Simulation summary

[r2SCAN] amorphous oxide with a metal composition of In:Ga:Zn = 4:1:1, O atom (bonded to 1 In, 1 Ga and 2 Zn at 1.81 to 2.17 Å), defect-free, quenched sample 2 (remark: such values missed their lab check; a learned potential made the glass): quadrupole coupling C_Q of ¹⁷O = 3.13 MHz, field-gradient asymmetry η = 0.77
[HSE06 on r²SCAN geometries] amorphous oxide with a metal composition of In:Ga:Zn = 1:1:4, O atom (bonded to 1 In, 1 Ga and 1 Zn at 1.82 to 2.16 Å), defect-free, quenched sample 3 (remark: such values missed their lab check; a learned potential made the glass; the sign means little, as η is near 1): quadrupole coupling C_Q of ¹⁷O = 5.11 MHz
[r²SCAN with semicore states] amorphous oxide with a metal composition of In:Ga:Zn = 3:1:2, O atom (bonded to 3 In and 1 Zn at 2.04 to 2.19 Å), defect-free, quenched sample 7 (remark: such values missed their lab check; a learned potential made the glass): quadrupole coupling C_Q of ¹⁷O = -1.58 MHz
[LAK on r²SCAN geometries] amorphous Ga2O3, O atom (bonded to 3 Ga; 3.66 Å from the defect) at interstitial H (charge -1; as H on metal; nearest metals Ga at 1.5 Å, Ga at 2.7 Å, Ga at 2.9 Å, Ga at 3.1 Å and Ga at 3.4 Å) (remark: such values missed their lab check; a learned potential made the glass; usually not the lowest form at this charge): quadrupole coupling C_Q of ¹⁷O = 4.54 MHz
[r2SCAN] amorphous oxide with a metal composition of In:Ga:Zn = 5:1:6, O atom (bonded to 2 In and 2 Zn at 1.88 to 2.22 Å), defect-free, quenched sample 4 (remark: such values missed their lab check; a learned potential made the glass): quadrupole coupling C_Q of ¹⁷O = -2.02 MHz, field-gradient asymmetry η = 0.53
[r²SCAN with semicore states] amorphous InGaZnO4 with a low mass density of 5.24 g cm⁻³, O atom (bonded to 3 In at 2.05 to 2.12 Å), defect-free, quenched sample 5 (remark: such values missed their lab check; a learned potential made the glass): quadrupole coupling C_Q of ¹⁷O = 2.70 MHz
[HSE06 on r²SCAN geometries] amorphous oxide with a metal composition of In:Ga:Zn = 1:2:1, O atom (bonded to 1 In and 2 Ga at 1.84 to 2.19 Å), defect-free, quenched sample 3 (remark: such values missed their lab check; a learned potential made the glass): quadrupole coupling C_Q of ¹⁷O = 5.71 MHz
[r2SCAN] amorphous oxide with a metal composition of In:Ga:Zn = 1:1:2, O atom (bonded to 1 In and 2 Zn at 1.91 to 2.04 Å), defect-free, quenched sample 2 (remark: such values missed their lab check; a learned potential made the glass): quadrupole coupling C_Q of ¹⁷O = -2.50 MHz, field-gradient asymmetry η = 0.72
[r²SCAN with semicore states] amorphous In-Ga-Zn oxide (In:Ga:Zn = 2:1:1), O atom (bonded to 1 In and 2 Ga at 1.82 to 2.19 Å), defect-free, quenched sample 4 (remark: such values missed their lab check; a learned potential made the glass): quadrupole coupling C_Q of ¹⁷O = 4.18 MHz
[LAK on r²SCAN geometries] amorphous In-Zn oxide (In:Zn = 1:1), O atom (bonded to 2 In and 2 Zn; 3.93 Å from the defect) at interstitial H (charge +1; as a hydroxyl; nearest metals Zn at 2.2 Å, Zn at 2.3 Å, In at 2.4 Å, Zn at 2.8 Å and In at 2.9 Å) (remark: such values missed their lab check; a learned potential made the glass): quadrupole coupling C_Q of ¹⁷O = 2.60 MHz
[LAK on r²SCAN geometries] amorphous In2O3, O atom (bonded to 4 In; 2.64 Å from the defect) at an O vacancy holding one H (charge +1; as H on metal; the missing O was bonded to 3 In; nearest metals In at 1.9 Å, In at 2.3 Å, In at 2.4 Å, In at 3.4 Å and In at 4.0 Å) (remark: such values missed their lab check; a learned potential made the glass; the sign means little, as η is near 1): quadrupole coupling C_Q of ¹⁷O = -3.45 MHz
[HSE06 on r²SCAN geometries] amorphous oxide with a metal composition of In:Ga:Zn = 5:1:3, O atom (bonded to 2 In and 2 Zn; 3.66 Å from the defect) at interstitial H (charge +1; as a hydroxyl; nearest metals Zn at 2.4 Å, In at 2.7 Å, Ga at 2.8 Å, In at 2.8 Å and Zn at 3.0 Å) (remark: such values missed their lab check; a learned potential made the glass): quadrupole coupling C_Q of ¹⁷O = 3.96 MHz
[r2SCAN] amorphous In-Ga-O with In:Ga = 1:5, O atom (bonded to 2 In and 1 Ga at 1.84 to 2.11 Å), defect-free, quenched sample 1 (remark: such values missed their lab check; a learned potential made the glass): quadrupole coupling C_Q of ¹⁷O = 5.76 MHz, field-gradient asymmetry η = 0.55
[LAK on r²SCAN geometries] amorphous Ga-Zn-O with Ga:Zn = 1:5, O atom (bonded to 1 Ga and 3 Zn at 1.77 to 2.33 Å), defect-free, quenched sample 2 (remark: such values missed their lab check; a learned potential made the glass): quadrupole coupling C_Q of ¹⁷O = -3.32 MHz
[HSE06 on r²SCAN geometries] amorphous oxide with a metal composition of In:Ga:Zn = 3:1:1, O atom (bonded to 3 In and 1 Ga; 3.35 Å from the defect) at an O vacancy (charge 0; the missing O was bonded to 2 In and 1 Zn; nearest metals In at 1.7 Å, Zn at 1.8 Å, In at 1.9 Å, In at 3.3 Å and Zn at 3.3 Å) (remark: such values missed their lab check; a learned potential made the glass; it may ionize in a larger cell; includes a lasting rearrangement of the glass; the sign means little, as η is near 1): quadrupole coupling C_Q of ¹⁷O = -0.95 MHz
[LAK on r²SCAN geometries] amorphous In-Ga-Zn oxide (In:Ga:Zn = 1:3:6), O atom (bonded to 2 In and 1 Zn; 3.24 Å from the defect) at an O vacancy (charge 0; the missing O was bonded to 1 Ga and 3 Zn; nearest metals Zn at 1.5 Å, Ga at 1.5 Å, Zn at 2.0 Å, Zn at 2.3 Å and Zn at 3.4 Å) (remark: such values missed their lab check; a learned potential made the glass): quadrupole coupling C_Q of ¹⁷O = 5.45 MHz
[HSE06 on r²SCAN geometries] amorphous In-Zn oxide (In:Zn = 1:5), O atom (bonded to 3 In and 1 Zn; 2.66 Å from the defect) at an O vacancy holding two H (charge 0; as two H on metals; the missing O was bonded to 1 In and 3 Zn; nearest metals Zn at 2.0 Å, Zn at 2.1 Å, In at 2.4 Å, Zn at 2.6 Å and Zn at 2.6 Å) (remark: such values missed their lab check; a learned potential made the glass): quadrupole coupling C_Q of ¹⁷O = 3.05 MHz
[r2SCAN] amorphous In-Ga-O with In:Ga = 2:1, O atom (bonded to 2 In and 2 Ga at 2.03 to 2.21 Å), defect-free, quenched sample 2 (remark: such values missed their lab check; a learned potential made the glass; the sign means little, as η is near 1): quadrupole coupling C_Q of ¹⁷O = -2.94 MHz, field-gradient asymmetry η = 0.91
[LAK on r²SCAN geometries] amorphous In-Zn oxide (In:Zn = 5:1), O atom (bonded to 3 In and 1 Zn; 3.06 Å from the defect) at interstitial H (charge -1; as a hydroxyl; nearest metals Zn at 2.4 Å, Zn at 2.5 Å, In at 2.7 Å, In at 2.7 Å and In at 3.5 Å) (remark: such values missed their lab check; a learned potential made the glass; it may ionize in a larger cell; metals trap two of the electrons, and in HSE06 such forms are almost never as stable as charge +1; includes a lasting rearrangement of the glass; the sign means little, as η is near 1): quadrupole coupling C_Q of ¹⁷O = -2.85 MHz
[HSE06 on r²SCAN geometries] amorphous oxide with a metal composition of In:Ga:Zn = 10:1:1, O atom (bonded to 4 In; 3.59 Å from the defect) at an O vacancy holding one H (charge -1; as H on metal; the missing O was bonded to 4 In; nearest metals In at 2.2 Å, In at 2.2 Å, In at 2.2 Å, In at 2.3 Å and In at 3.6 Å) (remark: such values missed their lab check; a learned potential made the glass; it may ionize in a larger cell; metals trap two of the electrons, and in HSE06 such forms are almost never as stable as charge +1): quadrupole coupling C_Q of ¹⁷O = -1.65 MHz
[LAK on r²SCAN geometries] amorphous In-Ga-O with In:Ga = 1:2, O atom (bonded to 2 In and 2 Ga; to 2 In and 1 Ga without the defect; 2.93 Å from the defect) at an O vacancy holding one H (charge -1; as H on metal; the missing O was bonded to 2 In and 2 Ga; nearest metals Ga at 1.9 Å, Ga at 2.4 Å, In at 2.5 Å, In at 2.6 Å and In at 2.7 Å) (remark: such values missed their lab check; a learned potential made the glass; metals trap two of the electrons, and in HSE06 such forms are almost never as stable as charge +1): quadrupole coupling C_Q of ¹⁷O = 2.92 MHz
[r2SCAN] amorphous In-Ga-O with In:Ga = 1:1, O atom (bonded to 2 In and 1 Ga; 3.04 Å from the defect) at interstitial H (charge +1; as a hydroxyl; nearest metals In at 2.7 Å, In at 2.7 Å, In at 2.7 Å, Ga at 3.0 Å and In at 3.3 Å) (remark: such values missed their lab check; a learned potential made the glass): quadrupole coupling C_Q of ¹⁷O = 5.86 MHz, field-gradient asymmetry η = 0.82
[r2SCAN] amorphous Ga-Zn-O with Ga:Zn = 1:2, O atom (bonded to 4 Zn; 3.44 Å from the defect) at interstitial H (charge +1; as a hydroxyl; nearest metals Ga at 2.4 Å, Zn at 2.5 Å, Zn at 2.6 Å, Ga at 2.8 Å and Zn at 3.1 Å) (remark: such values missed their lab check; a learned potential made the glass): quadrupole coupling C_Q of ¹⁷O = 3.74 MHz, field-gradient asymmetry η = 0.27
[r2SCAN] amorphous In-Ga-Zn oxide (In:Ga:Zn = 2:1:3), O atom (bonded to 2 In and 2 Zn; 2.65 Å from the defect) at an O vacancy (charge +2; the missing O was bonded to 1 In, 1 Ga and 2 Zn; nearest metals Zn at 2.1 Å, Zn at 2.2 Å, In at 2.4 Å, Ga at 2.5 Å and In at 3.0 Å) (remark: such values missed their lab check; a learned potential made the glass): quadrupole coupling C_Q of ¹⁷O = 1.14 MHz, field-gradient asymmetry η = 0.75